Simulation summary

## bare TiN(100), reaction MoOCl4 → MoOCl3* + Cl* at a full inhibitor layer of bis(dimethylamino)dimethylsilane (bound by SiMe2(NMe2)2 → SiC4H12N* + C2H6N*; 1.1 per nm²), 1.78 nm² cell, gas at 10 Pa
transition-state theory on r2SCAN+rVV10 results
remark: not checked against measurements; with estimated vibrations
Arrhenius activation energy at 400 °C, relative to the adsorbed state: 1.02 eV
log10 of the prefactor of the reaction from the adsorbed state in s⁻¹ at 400 °C: 13.2
log k (base 10, k in s⁻¹) for the surface reaction from the adsorbed state at 400 °C: 5.6
base-10 logarithm of the reverse rate coefficient in s⁻¹ at 400 °C: 12.3
log10(r_fwd / s⁻¹) per site at 400 °C, reverse reaction neglected: 4.1

## gas-phase reaction AlH2(NH2) → AlH + NH3
r2SCAN-D4//PBE0-D3(BJ) results
remark: not checked against measurements; the program warned about an electronic state
ΔH‡_298K for a single step: 281.0 kJ mol⁻¹

## splitting of surface-bound BC into surface-bound B and C atoms on (110)-oriented molybdenum
RPBE//rev-vdW-DF2 results
forward activation barrier from the adsorbed reactant: 1.23 eV

## O vacancy with added NH near the interface of amorphous HfO2 on amorphous In2O3, 2.0 Å into the amorphous HfO2 from interface 1
HISS results
remark: one site in one model; a lower structure may be missing; the passivant doesn't stay bonded at the defect; includes a wider rearrangement of the stack; not checked against measurements
E_b (positive if bound) relative to an isolated NH radical at fixed charge +2: 2.40 eV
binding energy with respect to a gas-phase NH radical (positive when bound) for E_F at the valence band edge of amorphous In2O3: 7.19 eV
energy gained on binding a free NH radical with the Fermi energy at midgap in amorphous In2O3: 4.23 eV

## gas-phase reaction TaBr5 + CH3OH → Ta(CH3O)Br4 + HBr
transition-state theory with Eckart tunneling on PW6B95-D3(BJ)//ωB97X-D3(BJ) results
remark: the same calculation in ωB97M-V missed its lab check on rates; overstated, as the saddle lies below the reactants
base-10 logarithm of the limiting high-pressure rate constant k_∞ in cm³ molecule⁻¹ s⁻¹ at 100 °C: -13.8
base-10 logarithm of the limiting high-pressure rate constant k_∞ in cm³ molecule⁻¹ s⁻¹ at 200 °C: -13.9
base-10 logarithm of the limiting high-pressure rate constant k_∞ in cm³ molecule⁻¹ s⁻¹ at 300 °C: -13.8
base-10 logarithm of the limiting high-pressure rate constant k_∞ in cm³ molecule⁻¹ s⁻¹ at 400 °C: -13.8

## InGaZnO4 (P2/m), vacancy of O next to a vacancy of Zn, Ga and Zn ordered in rows, charge +1, spin 1/2, on the O site with 2 Ga and 2 Zn at a mean 1.99 Å, about C1 symmetry
r2SCAN on HSE06 geometries results
sum of Ga atomic spin populations: -0.01 electrons
sum of In atomic spin populations: -0.02 electrons
sum of O atomic spin populations: 1.00 electrons
sum of Zn atomic spin populations: 0.03 electrons

## the aqueous cleavage of the Sn-O bond of Sn(CH3)(OH)2-OSn(OH)2CH3 (a cluster model of a tin-oxo resist) by oxalic acid, 3 further explicit waters, etchant at 1 mol/L, a path on which the metal first binds the new group
ωB97M-V/SMD//B3LYP-D4 results
remark: this method missed its lab check; the metal has fewer neighbors than in many solids, so may react far more easily than its film; the metal may hold too few waters; ωB97M-V's barriers on metals are below measured ones; forms with a further bridge, which can be much lower, were left out
gas-phase electronic contribution to the activation free energy at 25 °C: 70.0 kJ mol⁻¹
continuum solvation contribution to the Gibbs energy of activation at 25 °C: -44.3 kJ mol⁻¹
ΔZPE‡ at 25 °C: 2.7 kJ mol⁻¹
ΔH_therm contribution to ΔG‡(25 °C): -3.0 kJ mol⁻¹
−TΔS contribution to ΔG‡ at 25 °C: 6.7 kJ mol⁻¹

## HfCl4/TiO2-terminated tetragonal SrTiO3(001) (clean), coverage 0.83 per nm², intact
HSE06-D3//r2SCAN+rVV10 results
remark: not checked against measurements; the real surface's reconstruction is left out
adsorption energy E_ads (negative = exothermic): -5.79 eV